Simulation summary

With GGA-PBEsol, we obtain for S diffusing interstitially in ferroelectric orthorhombic hafnium dioxide (path: the lowest for long-range travel along one line, charge +2) (remark: a rival form or path lies close; not checked against measurements) a migration volume (positive if pressure raises the barrier) of 3.5 Å³, a slope of the migration barrier with tensile biaxial strain in the (001) plane of -142 meV/% and a slope of the migration barrier with tensile strain under uniaxial stress along [100] of -97 meV/%. With RPBE, we obtain for diffusion of the Zn<sub>Ir</sub>-Vac<sub>Ir</sub> complex in fcc iridium (Fm-3m) (path: the lowest for long-range travel) (remark: the same calculation in PBEsol missed its lab check) a migration volume (positive if pressure raises the barrier) of 2.4 Å³, a slope of the migration barrier with tensile biaxial strain in the (111) plane (minimum over orientations) of -127 meV/%, a slope of the migration barrier with tensile biaxial strain in the (111) plane (maximum over orientations) of -46 meV/%, a slope of the migration barrier with tensile strain under uniaxial stress along [100] (minimum over orientations) of -139 meV/% and a slope of the migration barrier with tensile strain under uniaxial stress along [100] (maximum over orientations) of 37 meV/%.